Within ωB97X-D3(BJ), the reactant complex of the gas-phase protolysis Ga(CH3)3 + CH3SH → Ga(CH3S)(CH3)2 + CH4 (singlet) is found to have a Ga-C distance (bond that the reaction breaks) of 1.99 Å, a Ga-C Mayer bond order (bond that the reaction breaks) of 1.02, a H-S distance (bond that the reaction breaks) of 1.34 Å, a H-S Mayer bond order (bond that the reaction breaks) of 0.96, a Ga-S distance (bond that the reaction forms) of 2.59 Å and a Ga-S Mayer bond order (bond that the reaction forms) of 0.34.
Ga(C2H5)(CH3O)2 + CH3OH → Ga(CH3O)3 + C2H6 (gas-phase protonolysis) was studied in ωB97X-D3(BJ), where its Ga-C distance (reacting bond in the first reactant) equals 1.95 Å, its Ga-C Mayer bond order (reacting bond in the first reactant) equals 1.06, its Hirshfeld charge on the Ga in the first reactant equals 0.60 e, its H-O distance (reacting bond in the second reactant) equals 0.96 Å and its H-O Mayer bond order (reacting bond in the second reactant) equals 0.98.